Task: estimate the G₀W₀@r2SCAN result for SnSb2 (space group P-3m1, #164).
Answer: G0W0 electron lifetime at 2 eV 8.7 fs, G0W0 electron inelastic mean free path at 2 eV 12.1 nm, G0W0 electron inelastic mean free path at 5 eV 3.5 nm, quasihole lifetime at 2 eV from one-shot GW 8.8 fs and inelastic scattering length of holes at 2 eV in the G0W0 approximation 9.0 nm

Task: estimate the G₀W₀@r2SCAN result for Al3Ga4Mg (space group P4/mmm, #123).
Answer: G0W0 electron lifetime at 2 eV 15.6 fs, G0W0 electron inelastic mean free path at 2 eV 24.4 nm, G0W0 electron inelastic mean free path at 5 eV 3.9 nm, quasihole lifetime at 2 eV from one-shot GW 11.6 fs and inelastic scattering length of holes at 2 eV in the G0W0 approximation 16.2 nm

Q: What does G₀W₀@r2SCAN give for In2KAs2 (space group R-3m, #166) (start: r²SCAN)?
A: The G0W0 electron lifetime at 2 eV is 9.4 fs, the G0W0 electron inelastic mean free path at 2 eV is 5.0 nm, the quasihole lifetime at 2 eV from one-shot GW is 1.9 fs, the inelastic scattering length of holes at 2 eV in the G0W0 approximation is 0.8 nm and the G0W0 electron inelastic mean free path at 5 eV is 1.1 nm.

Q: What does G₀W₀@r2SCAN give for In5SbTe4 (space group I4/mmm, #139) (start: r²SCAN)?
A: The G0W0 electron lifetime at 2 eV is 11.6 fs, the G0W0 electron inelastic mean free path at 2 eV is 7.0 nm, the quasihole lifetime at 2 eV from one-shot GW is 9.0 fs, the inelastic scattering length of holes at 2 eV in the G0W0 approximation is 5.9 nm and the G0W0 electron inelastic mean free path at 5 eV is 2.2 nm.

Q: What does G₀W₀@r2SCAN give for SnTa2Se4 (space group R-3m) (start: r²SCAN)?
A: The G0W0 electron lifetime at 2 eV is 7.8 fs, the G0W0 electron inelastic mean free path at 2 eV is 4.3 nm, the quasihole lifetime at 2 eV from one-shot GW is 5.1 fs, the inelastic scattering length of holes at 2 eV in the G0W0 approximation is 2.0 nm and the G0W0 electron inelastic mean free path at 5 eV is 0.8 nm.

Q: What does G₀W₀@r2SCAN give for Zn3Al (space group P4/mmm)?
A: The G0W0 electron lifetime at 2 eV is 18.0 fs, the G0W0 electron inelastic mean free path at 2 eV is 29.1 nm, the G0W0 electron inelastic mean free path at 5 eV is 5.6 nm, the quasihole lifetime at 2 eV from one-shot GW is 11.9 fs and the inelastic scattering length of holes at 2 eV in the G0W0 approximation is 16.1 nm.

Q: What does G₀W₀@r2SCAN give for C54 titanium disilicide?
A: The G0W0 electron lifetime at 2 eV is 11.0 fs, the G0W0 electron inelastic mean free path at 2 eV is 4.1 nm, the G0W0 electron inelastic mean free path at 5 eV is 1.0 nm, the quasihole lifetime at 2 eV from one-shot GW is 7.7 fs and the inelastic scattering length of holes at 2 eV in the G0W0 approximation is 3.9 nm.

Q: What does G₀W₀@r2SCAN give for Sc3ZrN4 (space group Pm-3m)?
A: The G0W0 electron lifetime at 2 eV is 6.9 fs, the G0W0 electron inelastic mean free path at 2 eV is 5.6 nm and the G0W0 electron inelastic mean free path at 5 eV is 1.4 nm.

Task: estimate the G₀W₀@r2SCAN result for Al3Zn3Cu5 (space group P3m1, #156) (start: r²SCAN).
Answer: G0W0 electron lifetime at 2 eV 19.4 fs, G0W0 electron inelastic mean free path at 2 eV 16.6 nm, quasihole lifetime at 2 eV from one-shot GW 13.7 fs, inelastic scattering length of holes at 2 eV in the G0W0 approximation 9.4 nm and G0W0 electron inelastic mean free path at 5 eV 3.7 nm

Q: What does G₀W₀@r2SCAN give for Mo2As (space group P4/nmm, #129) (start: r²SCAN)?
A: The G0W0 electron lifetime at 2 eV is 6.1 fs, the G0W0 electron inelastic mean free path at 2 eV is 1.6 nm, the quasihole lifetime at 2 eV from one-shot GW is 6.2 fs, the inelastic scattering length of holes at 2 eV in the G0W0 approximation is 1.9 nm and the G0W0 electron inelastic mean free path at 5 eV is 1.0 nm.

Q: What does G₀W₀@r2SCAN give for Zr2S3 (space group R-3m, #166)?
A: The G0W0 electron lifetime at 2 eV is 3.8 fs, the G0W0 electron inelastic mean free path at 2 eV is 1.1 nm, the G0W0 electron inelastic mean free path at 5 eV is 0.5 nm, the quasihole lifetime at 2 eV from one-shot GW is 18.0 fs and the inelastic scattering length of holes at 2 eV in the G0W0 approximation is 5.4 nm.

Q: What does G₀W₀@r2SCAN give for IrBiSe2 (space group R-3m, #166)?
A: The G0W0 electron lifetime at 2 eV is 9.2 fs, the G0W0 electron inelastic mean free path at 2 eV is 4.9 nm, the G0W0 electron inelastic mean free path at 5 eV is 2.0 nm, the quasihole lifetime at 2 eV from one-shot GW is 6.5 fs and the inelastic scattering length of holes at 2 eV in the G0W0 approximation is 2.1 nm.

Q: What does G₀W₀@r2SCAN give for Cd3Au2 (space group P-3m1, #164) (start: r²SCAN)?
A: The G0W0 electron lifetime at 2 eV is 15.8 fs, the G0W0 electron inelastic mean free path at 2 eV is 18.0 nm, the quasihole lifetime at 2 eV from one-shot GW is 9.6 fs, the inelastic scattering length of holes at 2 eV in the G0W0 approximation is 9.6 nm and the G0W0 electron inelastic mean free path at 5 eV is 4.4 nm.

Q: What does G₀W₀@r2SCAN give for CrB-type ScSi (space group Cmcm)?
A: The G0W0 electron lifetime at 2 eV is 6.1 fs, the G0W0 electron inelastic mean free path at 2 eV is 2.6 nm, the G0W0 electron inelastic mean free path at 5 eV is 0.5 nm, the quasihole lifetime at 2 eV from one-shot GW is 7.8 fs and the inelastic scattering length of holes at 2 eV in the G0W0 approximation is 2.8 nm.

Q: What does G₀W₀@r2SCAN give for SnIn (space group P4/mmm, #123)?
A: The G0W0 electron lifetime at 2 eV is 9.5 fs, the G0W0 electron inelastic mean free path at 2 eV is 14.2 nm, the G0W0 electron inelastic mean free path at 5 eV is 3.1 nm, the quasihole lifetime at 2 eV from one-shot GW is 9.3 fs and the inelastic scattering length of holes at 2 eV in the G0W0 approximation is 11.6 nm.

Task: estimate the G₀W₀@r2SCAN result for HgBS (space group P-3m1) (start: r²SCAN).
Answer: G0W0 electron lifetime at 2 eV 29.0 fs, G0W0 electron inelastic mean free path at 2 eV 21.2 nm, quasihole lifetime at 2 eV from one-shot GW 11.2 fs, inelastic scattering length of holes at 2 eV in the G0W0 approximation 10.8 nm and G0W0 electron inelastic mean free path at 5 eV 4.5 nm

Q: What does G₀W₀@r2SCAN give for Lu3Se4 (space group I4/mmm, #139) (start: r²SCAN)?
A: The G0W0 electron lifetime at 2 eV is 4.6 fs, the G0W0 electron inelastic mean free path at 2 eV is 2.8 nm and the G0W0 electron inelastic mean free path at 5 eV is 0.8 nm.

Q: What does G₀W₀@r2SCAN give for 1T-platinum ditelluride?
A: The G0W0 electron lifetime at 2 eV is 5.2 fs, the G0W0 electron inelastic mean free path at 2 eV is 3.4 nm, the G0W0 electron inelastic mean free path at 5 eV is 2.2 nm, the quasihole lifetime at 2 eV from one-shot GW is 10.7 fs and the inelastic scattering length of holes at 2 eV in the G0W0 approximation is 7.4 nm.

Q: What does G₀W₀@r2SCAN give for TiHfSc (space group P-6m2, #187) (start: r²SCAN)?
A: The G0W0 electron lifetime at 2 eV is 4.3 fs, the G0W0 electron inelastic mean free path at 2 eV is 0.7 nm, the quasihole lifetime at 2 eV from one-shot GW is 2.0 fs, the inelastic scattering length of holes at 2 eV in the G0W0 approximation is 0.7 nm and the G0W0 electron inelastic mean free path at 5 eV is 0.2 nm.

Q: What does G₀W₀@r2SCAN give for Mg2SbN (space group P2/m, #10)?
A: The G0W0 electron lifetime at 2 eV is 12.6 fs, the G0W0 electron inelastic mean free path at 2 eV is 12.5 nm, the G0W0 electron inelastic mean free path at 5 eV is 2.9 nm, the quasihole lifetime at 2 eV from one-shot GW is 14.9 fs and the inelastic scattering length of holes at 2 eV in the G0W0 approximation is 7.2 nm.

Q: What does G₀W₀@r2SCAN give for TiGe3 (space group Pm-3m, #221) (start: r²SCAN)?
A: The G0W0 electron lifetime at 2 eV is 1.9 fs, the G0W0 electron inelastic mean free path at 2 eV is 1.3 nm, the quasihole lifetime at 2 eV from one-shot GW is 7.6 fs, the inelastic scattering length of holes at 2 eV in the G0W0 approximation is 7.4 nm and the G0W0 electron inelastic mean free path at 5 eV is 1.2 nm.

Task: estimate the G₀W₀@r2SCAN result for Pt3Se4 (space group R-3m, #166) (start: r²SCAN).
Answer: G0W0 electron lifetime at 2 eV 7.4 fs, G0W0 electron inelastic mean free path at 2 eV 2.7 nm, quasihole lifetime at 2 eV from one-shot GW 8.3 fs, inelastic scattering length of holes at 2 eV in the G0W0 approximation 2.4 nm and G0W0 electron inelastic mean free path at 5 eV 1.3 nm

Task: estimate the G₀W₀@r2SCAN result for Ca4AuTe3 (space group Pm-3m) (start: r²SCAN).
Answer: G0W0 electron lifetime at 2 eV 3.6 fs, G0W0 electron inelastic mean free path at 2 eV 1.9 nm and G0W0 electron inelastic mean free path at 5 eV 0.7 nm

Q: What does G₀W₀@r2SCAN give for Pd3BiTe2 (space group P63/mmc, #194) (start: r²SCAN)?
A: The G0W0 electron lifetime at 2 eV is 7.1 fs, the G0W0 electron inelastic mean free path at 2 eV is 4.4 nm, the quasihole lifetime at 2 eV from one-shot GW is 6.9 fs, the inelastic scattering length of holes at 2 eV in the G0W0 approximation is 2.1 nm and the G0W0 electron inelastic mean free path at 5 eV is 2.0 nm.

Q: What does G₀W₀@r2SCAN give for InZn (space group R-3m, #166)?
A: The G0W0 electron lifetime at 2 eV is 13.4 fs, the G0W0 electron inelastic mean free path at 2 eV is 20.5 nm, the G0W0 electron inelastic mean free path at 5 eV is 4.8 nm, the quasihole lifetime at 2 eV from one-shot GW is 13.9 fs and the inelastic scattering length of holes at 2 eV in the G0W0 approximation is 20.1 nm.

Task: estimate the G₀W₀@r2SCAN result for Zn2Hg (space group Cmcm, #63) (start: r²SCAN).
Answer: G0W0 electron lifetime at 2 eV 17.6 fs, G0W0 electron inelastic mean free path at 2 eV 26.2 nm, quasihole lifetime at 2 eV from one-shot GW 14.4 fs, inelastic scattering length of holes at 2 eV in the G0W0 approximation 20.2 nm and G0W0 electron inelastic mean free path at 5 eV 4.7 nm

Task: estimate the G₀W₀@r2SCAN result for AlLiB4 (space group P6/mmm, #191).
Answer: G0W0 electron lifetime at 2 eV 7.8 fs, G0W0 electron inelastic mean free path at 2 eV 9.4 nm, G0W0 electron inelastic mean free path at 5 eV 2.8 nm, quasihole lifetime at 2 eV from one-shot GW 5.1 fs and inelastic scattering length of holes at 2 eV in the G0W0 approximation 4.3 nm

Task: estimate the G₀W₀@r2SCAN result for ReWTa2 (space group Fm-3m, #225).
Answer: G0W0 electron lifetime at 2 eV 27.6 fs, G0W0 electron inelastic mean free path at 2 eV 17.2 nm, G0W0 electron inelastic mean free path at 5 eV 1.6 nm, quasihole lifetime at 2 eV from one-shot GW 8.0 fs and inelastic scattering length of holes at 2 eV in the G0W0 approximation 3.3 nm

Task: estimate the G₀W₀@r2SCAN result for Sn4As3Se (space group I4/mmm, #139) (start: r²SCAN).
Answer: G0W0 electron lifetime at 2 eV 14.4 fs, G0W0 electron inelastic mean free path at 2 eV 13.6 nm, quasihole lifetime at 2 eV from one-shot GW 9.1 fs, inelastic scattering length of holes at 2 eV in the G0W0 approximation 6.9 nm and G0W0 electron inelastic mean free path at 5 eV 2.4 nm

Q: What does G₀W₀@r2SCAN give for AgY (space group Cmcm, #63)?
A: The G0W0 electron lifetime at 2 eV is 3.1 fs, the G0W0 electron inelastic mean free path at 2 eV is 1.2 nm, the G0W0 electron inelastic mean free path at 5 eV is 0.3 nm, the quasihole lifetime at 2 eV from one-shot GW is 2.7 fs and the inelastic scattering length of holes at 2 eV in the G0W0 approximation is 1.4 nm.

Task: estimate the G₀W₀@r2SCAN result for ZrHf3N4 (space group Pm-3m, #221).
Answer: G0W0 electron lifetime at 2 eV 7.4 fs, G0W0 electron inelastic mean free path at 2 eV 6.8 nm, G0W0 electron inelastic mean free path at 5 eV 1.2 nm, quasihole lifetime at 2 eV from one-shot GW 6.8 fs and inelastic scattering length of holes at 2 eV in the G0W0 approximation 6.9 nm

Task: estimate the G₀W₀@r2SCAN result for TaSnS3 (space group Pnma, #62) (start: r²SCAN).
Answer: G0W0 electron lifetime at 2 eV 2.9 fs, G0W0 electron inelastic mean free path at 2 eV 0.5 nm, quasihole lifetime at 2 eV from one-shot GW 5.3 fs, inelastic scattering length of holes at 2 eV in the G0W0 approximation 1.5 nm and G0W0 electron inelastic mean free path at 5 eV 0.4 nm